Calculations on Si2SeS [P1] with HSE06 (remark: doubtful: it includes the strain energy of another functional's geometry) yield an enthalpy of mixing ΔH_mix from the Cmc21 end members SiSe and SiS of 0.358 meV per atom.